PBEsol predicts that Sc$_4$PdCu$_2$Ga [R-3m, #166] (-1% isotropic strain within the (11-20) plane) has a calculated band gap of 0.00 eV.